Simulation summary

Calculations on a Cl–Cl defect pair (Cl_O–Cl_O) in alpha-Al2O3 (energetically preferred configuration in each charge state) with hybrid DFT (HSE06) (remark: not checked against measurements) yield a lowest principal value of the elastic dipole (positive if it expands the crystal) (charge 0) of 39.0 eV, a middle principal value of the elastic dipole (positive if it expands the crystal) (charge 0) of 56.7 eV and a highest principal value of the elastic dipole (positive if it expands the crystal) (charge 0) of 58.9 eV.
With HSEsol, we obtain for a La–P defect pair (La_Zr–P_Si) in zircon (ZrSiO4) (energetically preferred configuration in each charge state) (remark: the supercell may bias an open shell's anisotropy; not checked against measurements) a lowest principal value of the elastic dipole (positive if it expands the crystal) (charge +1, Fermi level at the valence band top) of 21.0 eV, a middle principal value of the elastic dipole (positive if it expands the crystal) (charge +1, Fermi level at the valence band top) of 24.0 eV and a highest principal value of the elastic dipole (positive if it expands the crystal) (charge +1, Fermi level at the valence band top) of 25.1 eV.
With DD-r2SCAN, we obtain for Sb on Sn's site next to a vacancy of O in rutile SnO2 (P42/mnm) (in its lowest form at each charge) (remark: not checked against measurements) a lowest principal value of the elastic dipole (positive if it expands the crystal) (charge +1, Fermi level at the valence band top) of -5.1 eV, a middle principal value of the elastic dipole (positive if it expands the crystal) (charge +1, Fermi level at the valence band top) of -1.1 eV and a highest principal value of the elastic dipole (positive if it expands the crystal) (charge +1, Fermi level at the valence band top) of 5.3 eV.
With hybrid DFT (HSE06), we obtain for a Hf–Ti defect pair (Hf_Al–Ti_Al) in AlN (energetically preferred configuration in each charge state) (remark: not checked against measurements) a lowest principal value of the elastic dipole (positive if it expands the crystal) (charge +1, Fermi level at the valence band top) of 13.1 eV, a middle principal value of the elastic dipole (positive if it expands the crystal) (charge +1, Fermi level at the valence band top) of 16.9 eV and a highest principal value of the elastic dipole (positive if it expands the crystal) (charge +1, Fermi level at the valence band top) of 18.4 eV.
Calculations on a S–vacancy defect pair (S_O–V_O) in monoclinic HfO2 (P21/c, no. 14) (energetically preferred configuration in each charge state) with DFT (r2SCAN) (remark: not checked against measurements) yield a lowest principal value of the elastic dipole (positive if it expands the crystal) (charge +2, Fermi level at the valence band top) of 6.2 eV, a middle principal value of the elastic dipole (positive if it expands the crystal) (charge +2, Fermi level at the valence band top) of 12.5 eV and a highest principal value of the elastic dipole (positive if it expands the crystal) (charge +2, Fermi level at the valence band top) of 16.5 eV.
Calculations on a Ga–Ti defect pair (Ga_Hf–Ti_Hf) in HfZrO4 (Pc, no. 7) (ordered alloy, lowest-energy configuration for each charge state) with DFT (r2SCAN) (remark: the pair may not be bound; the supercell may bias an open shell's anisotropy; not checked against measurements) yield a lowest principal value of the elastic dipole (positive if it expands the crystal) (charge -2, Fermi level at the valence band top) of -3.0 eV, a middle principal value of the elastic dipole (positive if it expands the crystal) (charge -2, Fermi level at the valence band top) of 0.5 eV and a highest principal value of the elastic dipole (positive if it expands the crystal) (charge -2, Fermi level at the valence band top) of 4.4 eV.
With hybrid DFT (HSE06), we obtain for C on O's site next to Sn on Si's site in α-quartz SiO2 (P3221) (in its lowest form at each charge) (remark: the supercell may bias an open shell's anisotropy; not checked against measurements) a lowest principal value of the elastic dipole (positive if it expands the crystal) (charge -1, Fermi level at the valence band top) of 1.0 eV, a middle principal value of the elastic dipole (positive if it expands the crystal) (charge -1, Fermi level at the valence band top) of 3.9 eV and a highest principal value of the elastic dipole (positive if it expands the crystal) (charge -1, Fermi level at the valence band top) of 9.9 eV.
With hybrid DFT (HSE06), we obtain for an As–Li defect pair (As_N–Li_Ga) in GaN (energetically preferred configuration in each charge state) (remark: not checked against measurements) a lowest principal value of the elastic dipole (positive if it expands the crystal) (charge 0) of -3.6 eV, a middle principal value of the elastic dipole (positive if it expands the crystal) (charge 0) of 17.8 eV and a highest principal value of the elastic dipole (positive if it expands the crystal) (charge 0) of 21.4 eV.
Calculations on Be on Ga's site next to Zn on Ga's site in β-Ga2O3 (C2/m) (in its lowest form at each charge) with DFT (r2SCAN) (remark: not checked against measurements) yield a lowest principal value of the elastic dipole (positive if it expands the crystal) (charge 0) of -2.6 eV, a middle principal value of the elastic dipole (positive if it expands the crystal) (charge 0) of 0.7 eV and a highest principal value of the elastic dipole (positive if it expands the crystal) (charge 0) of 2.5 eV.
With DD-r2SCAN, we obtain for a Te–Te defect pair (Te_Si–Te_Si) in Si (energetically preferred configuration in each charge state) a lowest principal value of the elastic dipole (positive if it expands the crystal) (charge +1, Fermi level at the valence band top) of 13.9 eV, a middle principal value of the elastic dipole (positive if it expands the crystal) (charge +1, Fermi level at the valence band top) of 13.9 eV and a highest principal value of the elastic dipole (positive if it expands the crystal) (charge +1, Fermi level at the valence band top) of 18.4 eV.
With DFT (r2SCAN), we obtain for an Ar interstitial in cubic BAs (F-43m, no. 216) (in the lowest-energy configuration along its migration path) (remark: not checked against measurements) a lowest principal value of the elastic dipole (positive if it expands the crystal) (charge 0) of 9.5 eV, a middle principal value of the elastic dipole (positive if it expands the crystal) (charge 0) of 10.6 eV and a highest principal value of the elastic dipole (positive if it expands the crystal) (charge 0) of 50.2 eV.